Simulation summary

Q: What does r2SCAN give for GaMo4Se8 (space group F-43m)?
A: The formation energy from the elements is -0.7 eV atom⁻¹.